Calculated properties

transition-state theory on HSE06-D3(BJ)//r2SCAN+rVV10 with a ωB97M-V cluster correction gives the reaction O-H* + SiI4 → O-SiI3* + HI (first ligand exchange) on amorphous SiO2 with 4.1 OH per nm² (1.45 nm² cell) (remark: r2SCAN+rVV10 missed its lab check on barriers; one patch of a glass that a learned potential made) a log10 of the rate of crossing the barrier in s⁻¹ (from the gas at 1 Torr, per free site, 200 °C) of -4.5, a log10 of the rate of crossing the barrier in s⁻¹ (from the gas at 1 Torr, per free site, 300 °C) of -3.9, a log10 of the rate of crossing the barrier in s⁻¹ (from the gas at 1 Torr, per free site, 400 °C) of -3.4, a log10 of the rate constant of crossing the barrier in s⁻¹ (from the adsorbed state, 100 °C) of -7.0, a log10 of the rate constant of crossing the barrier in s⁻¹ (from the adsorbed state, 200 °C) of -3.0 and a log10 of the rate constant of crossing the barrier in s⁻¹ (from the adsorbed state, 300 °C) of -0.5.